## single Nb_N substitutional defect in the first atomic layer of TiN(100), off-site relaxation of Nb
rev-vdW-DF2 results
h_Nb above the clean-surface top atomic plane: 1.25 Å
off-center displacement of Nb: 1.25 Å
shortest d(Nb–Ti): 2.59 Å
Bader charge on Nb: -0.62 e
largest shift in a host atom's position: 0.10 Å

## Nb_Cu in CuAl2(001) (θ phase, Al-terminated, site depth 3.5 Å)
rev-vdW-DF2 results
remark: a whole plane shifted sideways, so it may depend on the slab's size
h_Nb above the clean-surface top atomic plane: -3.07 Å
off-center displacement of Nb: 0.49 Å
shortest d(Nb–Al): 2.59 Å
shortest d(Nb–Cu): 2.80 Å
Bader charge on Nb: -0.71 e
largest shift in a host atom's position: 1.20 Å

## Nb in place of one Ni atom 5.2 Å below the ferromagnetic Ni(100) surface
rev-vdW-DF2 results
h_Nb above the clean-surface top atomic plane: -5.14 Å
off-center displacement of Nb: 0.06 Å
shortest d(Nb–Ni): 2.49 Å
Bader charge on Nb: 1.18 e
Δm_tot of the slab: -4.3 μB
largest shift in a host atom's position: 0.14 Å